C54-TiSi2(111) slab with one B atom substituted at the Ti site 1.0 Å below its Si-terminated surface, B relaxes to an off-site position, axes chosen so that a < b < c by RPBE on rescaled rev-vdW-DF2 geometries (remark: the same calculation in rev-vdW-DF2 missed its lab check on pure metals; the clean surface is partly reconstructed; a host atom moved far off its site) -> substitution energy (B taken from gaseous BH3 minus 3/2 H2, Ti returned to solid Ti) 2.08 eV
bare NiSi(010), in the setting Pnma, whose b is the shortest axis, surface Si atom (bonded to 4 Ni and Si, and to Si of the adsorbate; 0.1 Å above the adsorbate-free surface's top heavy atom) beside reacted SiH2Cl2 (split into ClH2Si (on Ni and Si) and Cl (on Si)), coverage 0.89 per nm² by RPBE ΔSCF on r²SCAN+rVV10 geometries (remark: its lab check passed, but had no case like this; the thin slab distorts; the surface is metastable, as it has a lower form; other products may be lower) -> core-level Si 2p3/2 binding energy (from the Fermi level, calibrated to one measured line) 99.26 eV, core-level Si 2p3/2 binding-energy shift (relative to the substrate's own line) -0.42 eV
gas-phase dissociation BMe2(O2CH)⁺ → BMe2⁺ + O2CH by ωB97M-V//ωB97X-D3(BJ) (remark: not checked against measurements) -> dissociation energy at 0 K 1.83 eV
Ti(N(CH3)2) on the Si/Ti-terminated Ti5Si3(0001) surface by rev-vdW-DF2 (remark: the program warned about an electronic state) -> work function change on adsorption (one adsorbate per 1.44 nm²) -0.71 eV, highest harmonic wavenumber of the adsorbate 2991 cm-1
beta-Si3N4, complex formed by a B substitutional on Si and a Ge substitutional on Si (B_Si–Ge_Si), charge -1, atom: B with 4 N at 1.58 to 1.64 Å, part of the defect by r2SCAN meta-GGA -> Bader charge of B (ground state) 2.26 e
pristine Ru(0001), reaction Hf(OtBu)4 → C16H35HfO4* + H* (by C-H scission; Hf(OtBu)4 = tetrakis(tert-butoxo)hafnium) at a full inhibitor layer of pyridine (bound by pyridine → pyridine*; 2.5 per nm²), surface cell area 1.57 nm², p = 10 Pa by transition-state theory on optB88-vdW//r²SCAN+rVV10 (remark: not checked against measurements; assumes that the H is carried off; the inhibitors move aside, over an unknown barrier; with estimated vibrations) -> log10 of the net rate per site in s⁻¹, ignoring competing reactions (150 °C) -13.1, log10 of the net rate per site in s⁻¹, ignoring competing reactions (250 °C) -11.7, log10 of the net rate per site in s⁻¹, ignoring competing reactions (350 °C) -10.7
first transition state in the aqueous cleavage of the Si-Si bond of SiH3-SiH3 (a cluster model of silicon) by OH⁻ with N(CH3)4⁺, 3 further explicit waters, etchant at 1 mol/L, its parts already together, associative path; at this point: Si-O forms by B3LYP-D4/C-PCM -> Si-Si distance (bond to the leaving group) 2.336 Å, magnitude of the imaginary frequency 103 cm-1, Si-O distance (forming bond) 2.341 Å, angle between the forming bond and the bond to the leaving group 78 degrees
amorphous SiBCN with 8% H (modelled as Si28B24N54C8H10), one HF molecule by PBE0-D3(BJ) on r²SCAN+rVV10 geometries (remark: not checked against measurements; the glass is a bond-switching model; for the intact gas, which may also react with the glass) -> solution energy at the lowest site (from the free gas, negative if bound, median over 5 cells) -0.69 eV